crystal & symmetry & method & result \\
\hline
Ag2BeGeTe4 & I-4 & r²SCAN+rVV10 & ρ 5.94 g cm⁻³; energy above the convex hull of competing phases 1 meV atom⁻¹; energy of cohesion 3.20 eV atom⁻¹ \\
cubic CuIn4 & Im-3m, no. 229 & r²SCAN+rVV10 & ρ 7.32 g cm⁻³; energy above the convex hull of competing phases 89 meV atom⁻¹; energy of cohesion 2.90 eV atom⁻¹; total DOS at the Fermi energy 0.40 per eV per atom \\
monoclinic LaYO2(O2) & Cm, no. 8 & DFT-r2SCAN & ρ 5.69 g cm⁻³; energy above the convex hull of competing phases 30 meV atom⁻¹ \\
monoclinic Sc6As3Se2 & C2/m, no. 12 & DFT-r2SCAN & ρ 4.56 g cm⁻³; energy above the convex hull of competing phases 56 meV atom⁻¹; energy of cohesion 4.97 eV atom⁻¹; total DOS at the Fermi energy 0.51 per eV per atom \\
trigonal Sb4SiSe4 & P-3m1, no. 164 & r²SCAN+D4 & ρ 5.64 g cm⁻³; energy above the convex hull of competing phases 174 meV atom⁻¹; total DOS at the Fermi energy 0.01 per eV per atom \\
tetragonal Ti5FeSb2 & I4/mcm, no. 140 & DFT-r2SCAN & ρ 6.43 g cm⁻³; energy above the convex hull of competing phases 31 meV atom⁻¹; energy of cohesion 4.59 eV atom⁻¹; total DOS at the Fermi energy 0.92 per eV per atom \\
tetragonal Pd4Cu3Al2 & I4/mmm, no. 139 & DFT-r2SCAN & ρ 9.26 g cm⁻³; energy above the convex hull of competing phases 29 meV atom⁻¹; energy of cohesion 4.46 eV atom⁻¹; total DOS at the Fermi energy 0.28 per eV per atom \\
cubic Y2AuIn & Fm-3m, no. 225 & r²SCAN+rVV10 & ρ 8.25 g cm⁻³; energy above the convex hull of competing phases 70 meV atom⁻¹; energy of cohesion 4.51 eV atom⁻¹; total DOS at the Fermi energy 0.51 per eV per atom \\